First-principles data

B₂NP (space group #26), -2.4% equibiaxial strain in (100) | DD-r2SCANH | calculated bandgap: 1.53 eV
Ir-Cu-Al compound IrCuAl₄ (space group #166) | optB86b-vdW | calculated bandgap: 0.00 eV
ZrPtPdZn (space group I-4m2) | r2SCAN-L | calculated bandgap: 0.00 eV
Mg-Pt-Al compound MgPt₆Al (space group #123) | HSE03+SOC | calculated bandgap: 0.00 eV
PbCs₂Cl₄Br₂ (space group #139) | DFT-HSE06 | calculated bandgap: 2.18 eV
TaNbNi (space group Cmmm) | N12 | calculated bandgap: 0.00 eV
KLiO (potassium lithium oxide) (space group #64), applied [100]–[010] shear of +1.5% | GW (G₀W₀@PBEsol) | calculated bandgap: 4.60 eV
ZrNbAl3Ga (space group R3m) | DFT-PBEsol | calculated bandgap: 0.00 eV
Li₄CaN₂ (lithium calcium nitride) (space group #141) | DFT (LDA) | calculated bandgap: 1.47 eV
Mn-Pt-Ni compound MnPtNi₄ (space group #10) | DFT-HSE06 | calculated bandgap: 0.00 eV
ZrHf₃Se₆Te₂ (space group #10) | DFT-r2SCAN | calculated bandgap: 0.00 eV
TlScGeF₆ (space group #149) | CAM-B3LYP | calculated bandgap: 8.49 eV
ScTaB4 (space group Immm) | DFT (LDA) | calculated bandgap: 0.00 eV
SrHN (space group I4mm) | DFT-HSE06 | calculated bandgap: 3.00 eV
ZrTiGeSe₆ (space group #146) | optB88-vdW | calculated bandgap: 0.00 eV
Ta2W2Re (space group I4mm) | DFT-HSE06 | calculated bandgap: 0.00 eV
MgYCuP₂ (magnesium yttrium copper phosphide) (space group #156) | DFT-r2SCAN | calculated bandgap: 0.39 eV
Al₂Ga₃AsSb₄ (space group #44), +1.5% [010] uniaxial strain, lateral dimensions fixed | HSEsol | calculated bandgap: 0.81 eV
Ga2Al2As2PSb (space group P2) | DFT-PBEsol | calculated bandgap: 0.41 eV
Mg₄ZnCdSe₆ (magnesium zinc cadmium selenide) (space group #12) | Hartree-Fock | calculated bandgap: 7.37 eV
CdI2-type PdTe₂, ε_[0001] = -0.75%, uniaxial | DFT-HSE06 | calculated bandgap: 0.00 eV; vs experimental value: unstrained PdTe2 (C6, P-3m1): band gap = 0 eV (a metal, no gap)
Ti-Ir-Zn compound TiIr₂Zn (space group #123) | DFT-HSE06 | calculated bandgap: 0.00 eV
HP3-SiS₂, ε_[001] = -3%, uniaxial | DFT-PBEsol | calculated bandgap: 2.94 eV
K2CdTiO4 (space group I-4) | DD-r2SCANH | calculated bandgap: 6.13 eV